Mo3Zn (space group Pm-3n, cubic), neutral missing Mo atom (v_Mo), 32 atoms per supercell by PBEsol -> DOS near EF (about ±0.4 eV) 0.728 states/eV per atom
Hf5CuSb3 (space group P63/mcm, hexagonal) by MS-B86bl -> DOS near EF (about ±0.4 eV) 0.546 states/eV per atom
Ti5Ge2Si (space group Fmmm, orthorhombic), neutral Si-on-Ti antisite (Si_Ti) (11-fold site), 32 atoms per supercell by r2SCAN -> DOS near EF (about ±0.4 eV) 0.903 states/eV per atom
TaNbRu4Rh2 (space group P4/mmm, tetragonal), W incorporated on the Nb sublattice (W_Nb), site fraction 1/4 by optPBE-vdW -> DOS near EF (about ±0.4 eV) 0.930 states/eV per atom
NiSeS (space group P213) by HSE06 -> DOS near EF (about ±0.4 eV) 0.535 states/eV per atom
In3Te4 (space group R-3m, rhombohedral), Ti incorporated on the In sublattice (Ti_In) (site 2 of 2), site fraction 1/12 by rVV10 -> DOS near EF (about ±0.4 eV) 0.390 states/eV per atom
Y2Ir3Ga (space group R-3m, rhombohedral), neutral Ga-on-Ir antisite (Ga_Ir), 24 atoms per supercell by r2SCAN (remark: doubtful: the average over energy may be far from the value at the Fermi level itself, and can even change the other way) -> DOS near EF (about ±0.4 eV) 0.527 states/eV per atom
Y2Pt9Sb (space group P4/mmm, tetragonal) by HSE03 -> DOS near EF (about ±0.4 eV) 0.405 states/eV per atom
TiTa2NbCo8 (space group Cm, monoclinic) by PBEsol (remark: doubtful: it relaxed to a cell whose proportions differ from the given one's by over 8%) -> DOS near EF (about ±0.4 eV) 1.413 states/eV per atom, spin polarization around the Fermi energy -7.47 %, maximum local spin moment 0.276 μ_B
Sr2MgPt4Ga3 (space group P-4m2, tetragonal), neutral Pt-on-Ga antisite (Pt_Ga) (8-fold site), 40 atoms per supercell by vdW-DF-cx -> DOS near EF (about ±0.4 eV) 0.452 states/eV per atom
rock-salt CrN (space group Fm-3m), Hf substituting for Cr, 25% Hf by PBEsol (remark: not the ground state) -> DOS near EF (about ±0.4 eV) 0.581 states/eV per atom, spin polarization around the Fermi energy 54.39 %, total spin moment ms of the cell 8.106 μ_B, maximum local spin moment 2.567 μ_B
post-perovskite calcium iridate by r2SCAN+SOC -> DOS near EF (about ±0.4 eV) 0.348 states/eV per atom, maximum local spin moment 0.503 μ_B, maximum absolute site-resolved orbital moment m_orb 0.032 μ_B
enargite-type Cu3SbS4, Ru incorporated on the Sb sublattice (Ru_Sb), site fraction 1/4 by PBEsol -> DOS near EF (about ±0.4 eV) 0.356 states/eV per atom
YAuSi (space group P63/mmc) by r2SCAN -> DOS near EF (about ±0.4 eV) 0.392 states/eV per atom
Sc2Ni12P7 (space group P-6, hexagonal), Hf incorporated on the Sc sublattice (Hf_Sc) (15-fold site), site fraction 1/4 by MS1 -> DOS near EF (about ±0.4 eV) 0.492 states/eV per atom
Mg2FeCo3 (space group R-3m, rhombohedral) by PBEsol -> DOS near EF (about ±0.4 eV) 1.087 states/eV per atom, spin polarization around the Fermi energy -41.10 %, maximum local spin moment 2.191 μ_B